- Ta2MoSi2C5 (space group P3m1), Nb substituting for Ta (site 1 of 2), 12.5% Nb: HSE12 density of states N(E) averaged over approximately EF ± 0.4 eV 0.289 states/eV per atom
- Hf3Co4Ge4 (space group No. 12): PBEsol density of states N(E) averaged over approximately EF ± 0.4 eV 0.686 states/eV per atom
- Fe7Ni3 (space group No. 12): r²SCAN computed electronic band gap 0.00 eV
- TaWMo2Se8 (space group No. 44), aluminum at the molybdenum position (Al(Mo)), substitution level 1/4: rMS-RPBEl (remark: doubtful: the cells may differ in a second way, such as a distortion that only some of them made, so their differences needn't come from the stated change) density of states N(E) averaged over approximately EF ± 0.4 eV 0.504 states/eV per atom
- hexagonal Ni3In(0001), thickness t = 4.2 Å: r2SCAN+SOC E_surf 1.49 J/m²
- Zr3Ir2PdAl3, (10-10) thin film, slab thickness of about 12 Å, indexed in the ordered cell, Zr atoms nearest the surface replaced with Ta: PBEsol work function φ 4.64 eV
- Cd3Hg2SeTe4(11-20) (space group No. 160), thickness t = 4.5 Å: HSE06 avg. NN distance rNN 2.707 Å, separation of the film's two opposite outermost atomic planes 2.913 Å, minimum distance between any two atoms 2.581 Å
- SnSe, antimony at the tin position (Sb(Sn)) in a sheet, substitution level 1/18: PBEsol lattice parameter a 4.236 Å, thickness d from the bottommost to the topmost atom 2.801 Å, average distance from the dopant site to its 5 nearest neighbors 2.899 Å, change in the in-plane area per atom 0.177 %
- Y6SbTe3S2 (space group C2/m), (010) surface, 12.3 Å film: HISS work function φ 2.82 eV
- AuGaSe2(101) (space group No. 84), thickness t = 13.2 Å: HSE06 avg. NN distance rNN 2.396 Å, separation of the film's two opposite outermost atomic planes 12.89 Å, minimum distance between any two atoms 2.249 Å
- MgOsO4, (010) thin film, t_film ≈ 13 Å, surface ∥ parent {110}_tet, Se replacing the outermost O: HSE06 (remark: doubtful: the result may have an error that comes from the set-up or the analysis) largest local spin magnetic moment μ_spin 0.927 μ_B
- Y3Si4 (space group No. 63), neutral silicon vacancy (V(Si)) (next to 2 Si), supercell size: 28 atoms: PBEsol density of states N(E) averaged over approximately EF ± 0.4 eV 0.451 states/eV per atom
- MgZnC2N4 (space group P2/m): vdW-DF2 computed electronic band gap 1.88 eV
- Ga5Al2Sb7 (space group No. 119): HSE06 computed largest energy gap near the Fermi level 1.057 eV, computed energy of the lowest unoccupied state relative to the highest occupied state 1.057 eV
- Hf2MnIr2PtAl2 (space group P-4m2): HSE06 V/N 15.3 Å³/atom
- NbMo2Al8 (space group No. 12): r2SCAN+D3(BJ)-ATM+SOC density of states N(E) averaged over approximately EF ± 0.4 eV 0.350 states/eV per atom